Calculated properties

compound  case  theory  remark  result
HCO adsorbed on Ir(111) precovered with 1.9 acac per nm²  1.61 nm² cell, acac: acetylacetonate  rev-vdW-DF2  -  net atoms-in-molecules (AIM) charge of the adsorbate -0.31 e; change in work function due to adsorption -0.03 eV; harmonic ν_max of the adsorbate 2880 cm^-1
CH3CHCH3 adsorbed on Al/Cu-terminated θ-CuAl2(101)  -  rev-vdW-DF2  -  net atoms-in-molecules (AIM) charge of the adsorbate -0.66 e; Δφ on adsorption at 1.41 nm² per adsorbate -0.14 eV; harmonic ν_max of the adsorbate 2979 cm^-1
CHOH adsorbed on Ru(10-15) precovered with 2.2 tmm per nm²  1.35 nm² cell, tmm: trimethylenemethane  rev-vdW-DF2  the layer rearranges into a lower form than its reference; the layer has a lower arrangement that the search missed; the search may have missed a lower arrangement of the layer  net atoms-in-molecules (AIM) charge of the adsorbate -0.32 e; change in work function due to adsorption 0.10 eV; harmonic ν_max of the adsorbate 3287 cm^-1